When the initial uptake of HfCl4 after the inhibitor 3-hexyne (100 Pa; a layer with a one-molecule gap in each cell wherever it stays) on bare W(110) versus amorphous SiO2 with 4.1 OH per nm² (precursor at 10 Pa) is calculated with transition-state theory on optB88-vdW//r2SCAN+rVV10 (no better than guessing on published processes) (remark: r2SCAN+rVV10 missed its lab check on sticking probabilities; first steps on ideal surfaces, not a film's selectivity; one patch of a glass that a learned potential made; the limits are for a further step that takes 1 s or no time; the slab has a lower form; this approach missed its lab check on selectivity; uptake on W(110) is rough), the lower limit of log10 of the uptake rate on W(110) over that on SiO2 (250 °C) is -2.4, the lower limit of log10 of the uptake rate on W(110) over that on SiO2 (350 °C) is -4.8, the upper limit of log10 of the uptake rate on W(110) over that on SiO2 (250 °C) is -1.3 and the upper limit of log10 of the uptake rate on W(110) over that on SiO2 (350 °C) is -1.7.